Relaxed structures from a DFT study of one CO2 molecule in amorphous TiSi2O6

They can include metastable forms, forms that only their symmetry keeps from distorting, and reference structures, such as a clean host or a free molecule. Many lattices were held, and may come from another functional. Learned potentials proposed many of the starting structures, and made any amorphous part.

A cell of the film with one added CO2 (1 C, 74 O, 24 Si and 12 Ti atoms), relaxed in r2SCAN+rVV10:
111
Lattice="11.8276 0.0643 -0.23 0.0642 11.7037 0.0183 -0.2289 0.0183 12.0015" pbc="T T T"
Ti 2.213 4.899 0.004
C 9.54 6.674 -0.04
Si 2.81 9.751 0.133
O 10.692 4.42 0.316
O 2.478 11.318 0.306
O 6.614 0.174 0.387
O 6.837 8.134 0.379
Ti 5.321 3.978 0.653
O 9.167 0.406 0.927
O 9.863 7.041 1.029
O 4.038 6.987 1.104
O 6.335 5.299 1.402
O 2.204 1.941 1.533
O 2.561 9.043 1.599
Si 7.771 11.719 1.609
Si 1.978 0.349 1.669
O 2.211 4.55 1.787
O 0.395 0.083 1.902
Ti 10.688 1.064 1.917
O 4.476 3.175 2.023
Ti 10.348 4.486 2.112
Ti 6.92 8.643 2.104
O 7.809 10.221 2.201
Si 2.876 3.173 2.344
Si 3.7 8.091 2.265
O 10.771 2.785 2.433
O 5.142 8.882 2.427
O 8.609 4.747 2.56
O 7.363 1.066 2.774
Si 7.22 5.564 2.753
O 7.519 7.157 2.931
O 2.971 11.507 2.887
O 11.415 5.512 3.157
O 10.075 0.425 3.507
O 3.298 7.557 3.729
O 2.655 3.008 3.921
O 5.263 0.092 3.992
O 6.383 5.109 4.062
Si 6.541 1.073 4.167
Si 3.784 11.381 4.274
O 0.645 1.399 4.539
O 6.163 2.586 4.534
O 10.777 8.106 4.529
Ti 11.049 6.302 4.734
O 0.398 10.391 4.827
Ti 11.209 0.307 4.892
O 3.619 9.904 4.889
Si 2.077 1.974 5.013
Si 3.762 8.306 5.106
Si 6.238 4.025 5.247
O 3.105 0.755 5.293
O 7.433 0.543 5.417
O 9.559 5.507 5.35
O 5.325 8.002 5.442
Si 11.322 9.358 5.387
O 10.17 10.397 5.94
O 4.858 4.176 6.096
O 0.489 6.044 6.248
O 7.473 4.212 6.297
O 2.878 7.739 6.327
O 1.86 2.75 6.378
O 6.301 10.198 6.457
O 10.886 1.032 6.678
Si 8.945 4.794 6.674
Si 6.119 8.635 6.704
Si 6.967 11.61 6.83
O 7.537 7.884 6.921
O 0.331 8.701 6.873
O 9.902 3.574 7.129
Ti 1.366 7.307 7.221
O 5.747 0.819 7.478
Ti 10.054 11.37 7.593
Si 4.569 4.356 7.685
O 8.246 11.416 7.797
Si 2.238 2.761 7.933
O 8.935 5.907 7.866
O 4.996 5.84 8.033
O 3 4.199 8.106
O 5.235 8.434 8.066
O 3.324 1.608 8.345
Ti 10.856 2.556 8.285
Si 8.186 7.27 8.296
O 5.383 3.208 8.513
Si 4.934 1.638 8.605
O 10.96 10.147 8.566
O 0.836 2.606 8.697
Si 5.408 7.08 8.941
O 1.347 7.261 9.047
O 9.068 8.416 8.992
O 10.211 0.958 9.147
O 6.971 6.932 9.314
Si 10.213 9.29 9.724
O 10.463 3.508 9.787
O 5.283 1.026 10.065
O 4.549 7.096 10.292
O 11.187 8.208 10.424
O 7.882 1.253 10.534
Si 0.932 7.737 10.541
O 9.657 10.449 10.748
Ti 9.51 0.589 10.85
O 8.974 6.311 10.918
O 1.704 9.094 10.973
Si 6.394 1.313 11.204
Si 11.098 3.366 11.272
O 0.866 3.625 11.413
O 3.717 4.503 11.58
O 1.263 6.525 11.56
O 4.14 9.501 11.739
O 10.711 1.824 11.772
O 6.149 2.779 11.842
Ti 4.886 7.869 11.873

A cell of the film with one added CO2 (1 C, 74 O, 24 Si and 12 Ti atoms), relaxed in r2SCAN+rVV10:
111
Lattice="11.8276 0.0643 -0.23 0.0642 11.7037 0.0183 -0.2289 0.0183 12.0015" pbc="T T T"
O 6.352 2.965 -0.106
Ti 2.084 4.817 0.081
O 10.53 4.488 0.233
Ti 5.25 7.6 0.271
Si 2.852 9.52 0.298
O 2.562 11.102 0.421
O 6.491 0.385 0.524
O 6.96 8.241 0.555
Ti 5.257 4.175 0.662
O 9.061 0.492 1.004
O 3.876 6.727 1.293
O 6.275 5.607 1.36
O 2.474 1.813 1.458
Si 7.602 0.169 1.708
Si 2.026 0.276 1.681
O 0.409 0.2 1.841
O 2.557 8.873 1.787
Ti 10.662 1.11 1.913
O 2.089 4.386 1.851
Ti 10.266 4.513 2.028
O 4.524 3.357 2.079
Si 2.933 3.088 2.349
Ti 6.978 8.698 2.259
O 7.651 10.383 2.347
O 10.767 2.836 2.401
O 8.514 4.74 2.439
Si 3.642 7.851 2.444
O 5.162 8.537 2.475
Si 7.215 5.663 2.724
O 7.285 1.209 2.915
O 11.299 5.673 2.971
O 7.679 7.2 3.023
O 2.848 11.423 3.008
O 10.043 0.456 3.502
O 2.721 2.799 3.909
O 5.138 0.198 4.046
O 6.348 5.145 3.994
O 3.313 7.431 3.962
Si 6.426 1.159 4.288
Si 3.71 11.336 4.364
O 10.674 8.133 4.548
O 0.566 1.395 4.58
Ti 11.025 6.337 4.633
O 6.069 2.662 4.728
Ti 11.121 0.312 4.93
O 3.687 9.835 4.929
O 0.313 10.393 4.902
Si 2.028 1.89 5.042
O 9.595 5.407 5.201
Si 6.186 4.173 5.277
Si 3.746 8.264 5.305
O 2.965 0.624 5.428
Si 11.21 9.365 5.442
O 7.27 0.532 5.527
O 5.264 7.936 5.784
O 10.051 10.407 5.97
O 4.82 4.446 6.123
O 0.464 6.089 6.157
O 1.84 2.767 6.346
O 7.433 4.417 6.304
O 2.779 7.814 6.509
Si 8.979 4.834 6.59
O 10.8 1.007 6.729
O 6.126 10.204 6.672
O 0.189 8.69 6.938
O 7.581 7.974 7.049
Si 6.1 8.638 6.988
Si 6.824 11.624 6.959
O 9.812 3.539 7.075
Ti 1.238 7.302 7.289
O 5.652 0.873 7.622
Si 4.447 4.489 7.706
O 9.171 6.014 7.706
Ti 9.928 11.342 7.653
Si 2.139 2.835 7.914
O 8.132 11.405 7.881
O 2.868 4.283 8.059
O 4.749 5.95 8.232
Ti 10.751 2.534 8.255
Si 8.26 7.196 8.321
O 3.22 1.705 8.406
O 2.869 10.285 8.425
O 5.269 3.317 8.492
O 5.441 8.393 8.467
O 0.715 2.697 8.635
O 10.738 10.059 8.617
Si 4.828 1.757 8.686
C 2.058 10.932 8.965
O 1.152 7.22 9.12
O 10.092 0.946 9.174
O 7.109 6.492 9.218
Si 5.556 6.935 9.185
O 8.96 8.281 9.273
O 1.244 11.576 9.5
O 10.337 3.503 9.748
Si 10.088 9.266 9.88
O 5.146 1.23 10.187
O 7.755 1.319 10.591
Si 0.828 7.673 10.647
O 11.138 8.278 10.598
O 4.975 6.825 10.674
O 9.54 10.477 10.844
Ti 9.378 0.619 10.881
O 1.738 8.933 11.102
Si 10.952 3.391 11.239
Si 6.295 1.481 11.301
O 0.731 3.576 11.435
O 3.581 4.437 11.605
O 1.116 6.425 11.633
O 10.564 1.86 11.775
O 4.163 9.175 11.924

A cell of the film with one added CO2 (1 C, 74 O, 24 Si and 12 Ti atoms), relaxed in r2SCAN+rVV10:
111
Lattice="11.8276 0.0643 -0.23 0.0642 11.7037 0.0183 -0.2289 0.0183 12.0015" pbc="T T T"
O 10.624 4.591 0.137
Si 2.825 9.803 0.088
O 6.668 0.233 0.332
O 2.515 11.374 0.266
O 6.851 8.255 0.354
Ti 5.367 4.068 0.586
O 9.217 0.498 0.864
O 4.095 7.059 1.115
O 9.93 7.393 1.125
O 6.372 5.409 1.313
C 10.63 8.325 1.264
O 11.311 9.259 1.404
Si 7.767 0.089 1.534
O 2.362 2.017 1.451
Si 2.044 0.445 1.614
O 2.581 9.096 1.556
O 2.242 4.621 1.734
O 0.447 0.283 1.837
Ti 10.729 1.234 1.83
Ti 10.358 4.663 1.941
O 4.556 3.324 2.005
Ti 6.93 8.753 2.074
O 7.893 10.293 2.146
Si 3.733 8.182 2.249
O 10.819 2.972 2.291
Si 2.952 3.268 2.294
O 5.155 9.01 2.412
O 8.645 4.883 2.475
O 7.401 1.127 2.719
Si 7.242 5.668 2.675
O 7.512 7.261 2.895
O 2.989 11.562 2.852
O 11.438 5.692 2.993
O 10.108 0.609 3.434
O 3.337 7.653 3.719
O 5.291 0.178 3.94
O 2.706 3.084 3.865
O 6.421 5.171 3.979
Si 6.588 1.134 4.117
Si 3.817 11.457 4.232
O 10.796 8.196 4.422
O 0.677 1.508 4.488
O 6.242 2.65 4.494
Ti 11.105 6.391 4.619
O 0.401 10.488 4.699
Ti 11.236 0.409 4.81
O 3.682 9.989 4.877
Si 2.117 2.062 4.959
Si 3.816 8.391 5.097
O 3.132 0.833 5.244
Si 6.302 4.101 5.18
O 9.641 5.567 5.253
Si 11.346 9.451 5.276
O 7.47 0.571 5.359
O 5.37 8.052 5.447
O 10.199 10.479 5.857
O 4.924 4.242 6.036
O 0.557 6.151 6.127
O 7.544 4.309 6.22
O 1.91 2.839 6.324
O 2.934 7.839 6.327
O 6.383 10.216 6.444
O 10.955 1.078 6.628
Si 9.038 4.845 6.579
Si 6.196 8.656 6.703
O 0.375 8.803 6.752
Si 7.021 11.647 6.782
O 7.609 7.883 6.889
O 9.982 3.604 7.001
Ti 1.387 7.406 7.152
O 5.792 0.846 7.426
Ti 10.111 11.411 7.539
Si 4.634 4.401 7.627
O 8.308 11.481 7.745
O 9.073 5.942 7.79
Si 2.295 2.822 7.879
O 5.066 5.881 7.988
O 3.068 4.25 8.062
O 5.373 8.45 8.101
Ti 10.918 2.596 8.189
O 3.374 1.657 8.278
Si 8.272 7.262 8.254
O 5.447 3.244 8.442
Si 4.983 1.679 8.546
O 10.965 10.154 8.514
O 0.893 2.662 8.644
Si 5.528 7.068 8.941
O 1.322 7.351 8.98
O 9.094 8.416 9.001
O 10.273 1.006 9.087
O 7.093 6.842 9.288
O 10.483 3.581 9.658
Si 10.226 9.328 9.704
O 5.319 1.079 10.013
O 4.672 7.075 10.291
O 11.203 8.26 10.424
O 7.914 1.32 10.463
Si 0.948 7.808 10.492
O 9.678 10.512 10.702
Ti 9.541 0.661 10.784
O 1.709 9.173 10.92
Si 6.431 1.375 11.15
Si 11.07 3.493 11.164
O 0.845 3.724 11.359
O 3.733 4.548 11.53
O 1.333 6.606 11.504
O 10.691 1.956 11.692
O 4.146 9.531 11.678
O 6.18 2.838 11.792
Ti 4.921 7.917 11.854
Ti 2.003 4.977 11.952

A cell of the film with one added CO2 (1 C, 74 O, 24 Si and 12 Ti atoms), relaxed in r2SCAN+rVV10:
111
Lattice="11.4199 -0.3749 0.1033 -0.3568 11.3142 0.1828 0.1033 0.1897 11.7594" pbc="T T T"
O 1.397 9.624 0.286
O 0.324 4.136 0.446
O 2.981 7.458 0.437
O 4.362 0.818 0.744
O 7.29 3.602 0.681
O 10.263 7.228 0.728
O 9.465 9.694 0.764
O 6.247 10.865 0.775
Si 2.771 9.003 0.855
O 9.126 1.126 0.981
Si 3.622 2.198 1.012
O 4.646 3.275 1.743
O 5.146 5.998 1.681
O 7.836 6.922 1.744
Si 0.634 4.657 1.948
O 2.366 1.871 1.976
O 2.212 5.146 2.019
Ti 9.198 10.906 2.024
Ti 6.784 2.967 2.255
Ti 9.677 6.671 2.382
Si 6.274 11.022 2.407
O 10.928 5.337 2.489
O 2.771 9.14 2.461
O 6.388 1.253 2.622
Ti 3.825 4.745 2.776
O 10.96 -0.096 2.94
O 0.57 3.414 3.025
Ti 6.709 6.354 2.959
O 5.117 10.119 3.019
O 7.714 10.515 2.953
O 8.445 2.929 3.183
Si 1.893 2.529 3.381
O 6.455 4.374 3.517
O 10.228 7.936 3.562
Si 3.665 9.803 3.639
O 8.469 5.843 3.83
O 3.1 3.47 3.903
O 6.377 7.721 4.101
O 4.376 5.767 4.176
O 2.924 11.093 4.219
Ti 8.149 4.146 4.41
Ti 0.083 0.264 4.513
O 1.517 1.455 4.549
O 3.995 8.732 4.821
O 10.337 4.315 5.02
Si 10.663 8.074 5.118
O -0.016 9.888 5.207
Si 5.453 8.203 5.348
O 0.348 7.338 5.446
C 11.194 3.752 5.593
O 10.256 0.528 5.742
Ti 3.272 0.616 5.723
Si 4.157 5.744 5.79
O 2.581 5.996 5.992
O 4.989 0.187 6.057
O 0.619 3.588 6.069
O 8.018 3.578 6.149
O 9.337 8.036 6.08
O 6.193 9.361 6.224
O 5.103 6.95 6.325
O 4.642 4.405 6.532
O 3.144 2.248 6.563
Si 1.433 6.938 6.591
O 2.117 10.817 7.067
Si 5.414 10.431 7.185
O 2.095 8.211 7.296
Si 10.04 0.424 7.352
Si 4.136 3.156 7.432
Si 8.644 3.284 7.602
O 9.071 1.699 7.721
O 0.663 6.014 7.661
Ti 8.955 8.386 7.821
O 6.825 -0.089 7.947
O 5.385 2.231 7.889
O 9.82 4.364 7.928
O 9.223 10.23 7.949
Si 2.643 9.563 7.965
O 4.264 9.62 8.024
O 11.455 0.77 8.1
O 10.014 7.055 8.512
O 7.377 7.777 8.52
Si 10.698 5.588 8.571
O 7.533 3.371 8.755
O 3.465 3.725 8.812
Ti 6.514 1.39 8.984
O 2.05 9.62 9.462
Si 0.192 1.464 9.576
O 0.512 3.023 9.904
O 5.36 0.515 10.084
O 11.068 5.203 10.103
Si 7.332 7.325 10.104
O 1.279 0.475 10.231
O 10.155 0.764 10.344
Si 4.02 3.931 10.311
O 7.609 5.718 10.298
O 5.597 3.527 10.418
O 10.972 9.1 10.459
O 7.653 1.727 10.579
Ti 7.347 3.946 10.591
Si 1.004 10.17 10.55
O 8.521 8.237 10.724
O 3.949 5.476 10.775
O 5.914 7.625 10.839
Si 11.165 3.798 10.871
O 9.596 3.272 10.985
Si 9.133 1.686 11.18
O 3.201 3.022 11.374
Si 9.853 8.617 11.546
Ti 4.613 6.786 11.801
Si 4.928 11.279 11.769
O 4.12 9.897 11.862

A cell of the film with one added CO2 (1 C, 74 O, 24 Si and 12 Ti atoms), relaxed in r2SCAN+rVV10:
111
Lattice="11.4199 -0.3749 0.1033 -0.3568 11.3142 0.1828 0.1033 0.1897 11.7594" pbc="T T T"
O 1.334 9.582 0.28
O 2.942 7.454 0.425
O 7.279 3.629 0.604
O 0.293 4.105 0.565
O 6.188 10.812 0.639
O 4.295 0.771 0.74
O 10.254 7.211 0.792
Si 2.733 9.003 0.822
O 9.558 9.713 0.764
O 9.109 1.134 0.963
Si 3.585 2.177 0.984
O 5.106 6.052 1.647
O 4.638 3.251 1.673
O 7.832 6.925 1.757
O 2.333 1.911 1.973
Ti 9.232 10.925 2.004
Ti 6.694 2.996 2.128
Si 0.636 4.654 2.053
O 2.223 5.132 2.066
Si 6.282 10.986 2.261
O 6.443 1.234 2.436
Ti 9.653 6.634 2.438
O 2.78 9.186 2.423
O 10.931 5.338 2.596
Ti 3.857 4.74 2.787
O 7.708 10.444 2.803
Ti 6.649 6.39 2.919
O 10.939 -0.067 2.985
O 5.136 10.129 2.958
O 0.586 3.433 3.139
O 8.325 3.005 3.171
Si 1.912 2.541 3.42
O 6.272 4.444 3.364
O 10.163 7.896 3.626
Si 3.689 9.834 3.598
O 3.173 3.438 3.902
O 8.392 5.765 3.852
O 6.365 7.722 4.119
O 4.303 5.834 4.162
O 2.989 11.142 4.195
Ti 7.877 4.133 4.416
Ti 0.13 0.236 4.533
O 1.552 1.452 4.582
O 3.999 8.767 4.785
O 6.299 2.382 5.047
O 7.617 0.454 5.133
C 6.939 1.392 5.096
Si 10.659 8.056 5.161
O 0.057 9.836 5.158
Si 5.427 8.203 5.354
O 0.269 7.264 5.519
Ti 3.267 0.609 5.726
O 10.344 0.451 5.806
Si 4.11 5.753 5.775
O 2.533 5.935 5.998
O 4.972 0.14 6.116
O 8.462 3.697 6.104
O 9.357 8.107 6.154
O 5.037 6.961 6.329
O 6.158 9.321 6.279
O 3.171 2.248 6.543
O 4.661 4.416 6.481
Si 1.415 6.901 6.613
O 2.096 10.819 7.066
O 2.111 8.219 7.205
Si 5.39 10.38 7.249
Si 10.108 0.418 7.409
Si 4.171 3.166 7.392
Si 8.829 3.295 7.613
O 9.092 1.671 7.725
O 5.446 2.261 7.823
O 0.768 6.049 7.807
Ti 9.022 8.396 7.906
O 0.091 1.22 8.035
Si 2.605 9.546 7.952
O 10.006 4.281 8.113
O 4.224 9.602 8.085
O 9.305 10.238 8.058
O 6.448 11.193 8.179
O 10.029 7.007 8.569
O 7.405 7.844 8.555
O 7.606 3.423 8.667
Si 10.794 5.582 8.689
O 3.488 3.718 8.769
Ti 6.521 1.407 8.965
O 1.971 9.571 9.43
Si 0.223 1.489 9.624
O 5.291 0.609 10.046
O 0.561 3.028 10.015
Si 7.317 7.36 10.123
O 11.157 5.24 10.237
O 1.265 0.439 10.256
O 10.166 0.789 10.345
O 5.62 3.541 10.332
Si 4.03 3.916 10.274
O 7.594 5.75 10.271
O 10.935 9.04 10.45
O 7.67 1.757 10.529
Ti 7.368 3.974 10.495
Si 0.956 10.131 10.541
O 3.932 5.452 10.759
O 5.879 7.642 10.822
O 8.491 8.237 10.811
O 9.613 3.297 10.993
Si 11.193 3.808 10.962
Si 9.137 1.714 11.167
O 3.217 2.983 11.32
Si 9.855 8.59 11.59
O 4.031 9.903 11.746
Si 4.848 11.281 11.695
Ti 4.57 6.791 11.765

A cell of the film with one added CO2 (1 C, 74 O, 24 Si and 12 Ti atoms), relaxed in r2SCAN+rVV10:
111
Lattice="11.4199 -0.3749 0.1033 -0.3568 11.3142 0.1828 0.1033 0.1897 11.7594" pbc="T T T"
O 0.314 4.021 0.541
O 3.167 7.579 0.616
O 6.343 10.89 0.602
O 7.286 3.595 0.716
O 10.038 7.092 0.746
Si 2.91 9.17 0.732
O 4.406 0.754 0.753
O 9.688 9.672 0.784
O 9.203 1.106 0.98
Si 3.613 2.111 1.026
O 4.613 3.184 1.789
O 5.085 5.851 1.754
O 7.708 6.794 1.841
O 2.315 1.801 1.946
O 0.832 7.791 1.924
Ti 9.365 10.902 2.01
Si 0.532 4.518 2.065
O 2.105 5.059 2.145
Ti 6.72 2.926 2.24
Si 6.428 10.974 2.234
O 2.868 9.585 2.297
Ti 9.55 6.54 2.431
O 6.497 1.175 2.517
O 10.765 5.149 2.585
O 5.312 10.021 2.842
O 7.843 10.435 2.805
Ti 3.744 4.634 2.851
C 1.442 7.598 2.898
O 11.02 -0.157 3.063
O 0.504 3.257 3.106
Ti 6.575 6.255 3.058
O 8.386 2.927 3.19
Si 1.845 2.384 3.396
Si 3.847 10.061 3.503
O 6.309 4.258 3.603
O 10.062 7.773 3.672
O 3.695 0.156 3.878
O 3.06 3.32 3.934
O 8.368 5.73 3.933
O 2.041 7.402 3.876
O 4.284 5.709 4.212
O 6.276 7.654 4.157
Ti 7.986 4.059 4.452
O 1.529 1.308 4.589
Ti 0.06 0.144 4.658
O 4.014 8.994 4.724
Si 10.477 7.944 5.232
O -0.11 9.72 5.249
Si 5.345 8.27 5.337
Ti 3.386 0.72 5.654
O 0.044 7.136 5.655
O 10.168 0.418 5.808
Si 4.024 5.758 5.819
O 2.43 5.83 6.033
O 5.057 0.251 6.125
O 8.325 3.591 6.179
O 9.153 8.033 6.184
O 6.165 9.348 6.245
O 4.825 7.076 6.308
O 3.226 2.289 6.59
O 4.666 4.493 6.583
Si 1.337 6.862 6.616
O 2.122 10.823 6.823
O 2.086 8.226 7.006
Si 5.406 10.422 7.214
Si 9.972 0.38 7.421
Si 4.219 3.202 7.459
Si 8.791 3.288 7.678
Si 2.579 9.559 7.749
O 8.953 1.63 7.822
O 5.537 2.331 7.833
O 0.78 6.118 7.925
Ti 8.904 8.346 7.946
O 4.189 9.63 7.968
O 11.4 0.849 8.075
O 10.03 4.257 8.064
O 9.225 10.193 8.084
O 6.475 11.154 8.189
O 9.949 6.972 8.576
O 7.314 7.752 8.611
Si 10.763 5.575 8.711
O 7.625 3.48 8.77
O 3.523 3.708 8.844
Ti 6.653 1.434 8.901
O 1.882 9.59 9.198
Si 0.17 1.477 9.56
O 5.39 0.752 10.027
O 0.527 3.011 9.959
O 1.218 0.414 10.139
Si 7.342 7.317 10.198
O 10.131 0.773 10.323
O 11.104 5.22 10.259
Si 4.006 3.962 10.358
O 7.777 5.756 10.401
Si 0.975 10.109 10.409
O 5.625 3.789 10.455
O 10.981 8.939 10.463
O 7.667 1.797 10.581
Ti 7.398 3.997 10.618
O 8.462 8.352 10.77
O 3.724 5.469 10.878
O 5.91 7.492 10.935
O 9.61 3.28 11.028
Si 11.185 3.777 10.95
Si 9.141 1.699 11.194
O 3.263 2.935 11.367
Si 5.36 0.046 11.463
Si 9.851 8.56 11.575
O 4.213 9.966 11.595
O 1.624 9.818 11.845
Ti 4.595 6.69 11.885

A cell of the film with one added CO2 (1 C, 74 O, 24 Si and 12 Ti atoms), relaxed in r2SCAN+rVV10:
111
Lattice="11.795 0.0352 -0.0403 0.0325 11.7829 0.3446 -0.0397 0.3433 11.582" pbc="T T T"
O 5.933 0.827 0.175
Si 5.578 5.55 0.363
Si 4.376 0.487 0.532
O 3.568 1.868 0.48
Si 7.378 0.374 0.77
O 10.924 1.563 0.816
Si 9.543 2.369 0.839
Si 0.123 0.231 0.943
O 8.912 8.462 0.861
O 1.699 4.184 1.067
O 4.597 4.495 1.067
O 3 7.282 1.142
O 0.425 7.872 1.092
O 8.271 1.569 1.462
Ti 3.288 3.322 1.51
O 9.638 3.847 1.457
O 6.139 6.561 1.516
O 1.396 0.54 1.909
O 11.079 10.847 1.913
O 10.822 6.069 2.245
O 7.065 11.081 2.28
O 4.476 11.635 2.404
Si 11.727 7.375 2.514
Si 9.698 4.983 2.617
O 8.275 5.701 2.755
O 2.682 9.573 2.766
Ti 2.849 7.817 2.887
Si 6.772 6.228 2.977
O 3.398 2.732 3.161
O 10.895 8.554 3.24
Si 5.795 11.248 3.309
O 1.286 7.043 3.405
Si 11.075 10.156 3.39
Ti 2.182 11.2 3.492
O 5.853 5.113 3.703
O 6.823 7.552 3.926
O 6.041 0.671 4
O 10.087 4.254 4.006
O 4.234 7.544 4.013
O 5.552 9.87 4.073
O 0.639 10.552 4.211
O 9.825 10.679 4.244
O 3.081 0.266 4.4
O 7.115 3.034 4.552
Si 5.535 8.33 4.55
O 8.518 0.86 4.947
Ti 3.329 2.038 4.914
Si 7.041 1.482 5.007
Si 5.959 4.114 4.969
O 1.651 2.575 5.289
O 4.626 3.331 5.394
Si 10.379 4.825 5.48
O 11.259 6.225 5.473
Si 9.367 11.303 5.644
O 9.081 5.496 6.219
O 5.526 8.297 6.164
O 6.422 4.979 6.276
O 11.068 3.692 6.381
O 8.415 10.207 6.361
O 6.47 1.421 6.505
O 10.611 11.69 6.598
O 3.693 1.293 6.786
Ti 0.866 2.911 6.85
Ti 10.353 7.092 6.804
O 4.291 10.437 7.132
O 8.451 7.689 7.222
O 11.018 8.717 7.282
Ti 7.516 5.849 7.377
Si 5.195 9.159 7.506
Si 11.036 0.347 7.742
O 0.434 1.383 7.73
Si 8.148 9.269 7.651
O 2.005 3.97 7.755
Ti 5.49 1.917 7.97
Si 3.79 11.712 8.004
O 6.643 9.541 8.127
O 10.855 6.191 8.271
O 9.751 1.001 8.504
O 3.755 5.819 8.475
O 6.319 6.584 8.54
O 4.477 3.301 8.631
O 4.389 8.312 8.624
O 4.965 0.361 8.697
Si 3.233 4.314 8.748
O 8.174 4.707 8.66
Si 10.787 9.357 8.782
O 9.169 9.646 8.857
O 11.539 10.79 8.902
O 2.488 11.364 8.891
O 7.04 2.093 9.055
Si 4.829 6.834 9.12
Ti 8.519 1.483 9.702
O 11.232 8.315 9.916
Ti 11.073 6.455 10.025
O 2.61 4.298 10.257
Ti 8.334 4.8 10.417
O 11.717 4.74 10.514
Ti 2.097 11.045 10.629
O 9.396 6.211 10.698
O 4.838 6.705 10.734
O 9.066 3.005 10.825
O 1.984 9.256 10.839
O 1.363 6.617 10.86
Si 1.414 4.947 11.117
O 6.972 9.095 11.113
O 6.813 5.074 11.306
O 0.695 11.949 11.411
O 8.269 12.066 11.403
O 3.583 11.544 11.53
Si 1.704 7.97 11.754
C 7.925 8.95 11.774

A cell of the film with one added CO2 (1 C, 74 O, 24 Si and 12 Ti atoms), relaxed in r2SCAN+rVV10:
111
Lattice="11.795 0.0352 -0.0403 0.0325 11.7829 0.3446 -0.0397 0.3433 11.582" pbc="T T T"
O 5.926 0.822 0.184
Si 5.588 5.533 0.365
Si 4.37 0.488 0.541
O 3.554 1.864 0.485
Si 7.374 0.388 0.789
O 10.921 1.583 0.83
Si 9.537 2.385 0.841
Si 0.116 0.25 0.955
O 1.7 4.208 1.088
O 4.612 4.477 1.076
O 3.003 7.299 1.097
O 0.425 7.88 1.056
O 9.627 3.869 1.445
O 8.261 1.598 1.466
Ti 3.285 3.323 1.515
O 6.131 6.56 1.51
O 1.381 0.558 1.932
O 11.062 10.869 1.92
O 10.839 6.072 2.222
O 7.065 11.124 2.325
O 4.469 11.648 2.418
Si 11.732 7.387 2.48
Si 9.701 5.002 2.604
O 2.681 9.605 2.702
O 8.29 5.743 2.751
Ti 2.859 7.856 2.831
Si 6.775 6.247 2.968
O 3.4 2.721 3.161
O 10.865 8.554 3.181
Si 5.783 11.281 3.337
O 1.294 7.097 3.376
Si 11.066 10.15 3.383
Ti 2.175 11.203 3.493
O 5.872 5.121 3.7
O 6.813 7.573 3.915
O 6 0.711 4.031
O 10.094 4.268 3.989
O 4.225 7.587 3.983
O 5.554 9.901 4.106
O 0.639 10.519 4.199
O 9.82 10.638 4.259
O 3.077 0.249 4.409
Si 5.531 8.351 4.547
O 7.153 3.046 4.553
O 8.506 0.833 4.908
Ti 3.357 2.024 4.913
Si 7.049 1.495 5.012
Si 5.981 4.115 4.959
O 1.684 2.552 5.315
O 4.669 3.3 5.38
Si 10.39 4.831 5.464
O 2.555 5.516 5.545
O 11.268 6.236 5.455
Si 9.344 11.281 5.643
C 2.333 6.572 5.992
O 9.092 5.498 6.205
O 5.506 8.278 6.161
O 6.427 4.984 6.269
O 11.087 3.7 6.361
O 2.123 7.633 6.438
O 8.374 10.201 6.363
O 6.523 1.437 6.526
O 10.579 11.672 6.603
O 3.743 1.28 6.785
Ti 10.353 7.095 6.793
Ti 0.869 2.898 6.855
O 4.286 10.416 7.15
O 8.449 7.678 7.225
O 10.995 8.723 7.271
Ti 7.525 5.84 7.373
Si 5.179 9.129 7.513
Si 11.019 0.335 7.74
O 0.417 1.367 7.711
Si 8.136 9.257 7.657
O 1.981 3.906 7.85
Ti 5.509 1.902 7.978
Si 3.809 11.704 8.012
O 6.629 9.497 8.149
O 10.881 6.183 8.244
O 9.744 0.994 8.511
O 3.747 5.78 8.47
O 6.313 6.555 8.535
O 8.19 4.699 8.649
O 4.377 8.276 8.627
O 4.993 0.338 8.7
O 4.487 3.273 8.657
Si 3.24 4.274 8.79
Si 10.777 9.352 8.778
O 9.162 9.647 8.851
O 11.535 10.784 8.904
O 2.496 11.398 8.899
O 7.041 2.095 9.082
Si 4.824 6.798 9.115
Ti 8.521 1.478 9.718
O 11.233 8.301 9.899
Ti 11.092 6.439 10.001
O 2.651 4.3 10.311
Ti 8.343 4.796 10.409
O 11.743 4.729 10.504
Ti 2.091 11.064 10.629
O 9.423 6.192 10.684
O 4.843 6.679 10.73
O 9.076 3.009 10.822
O 1.371 6.617 10.838
O 1.977 9.27 10.802
Si 1.427 4.951 11.131
O 6.826 5.064 11.308
O 0.694 11.965 11.426
O 8.269 12.078 11.428
O 3.581 11.54 11.541
Si 1.702 7.981 11.713
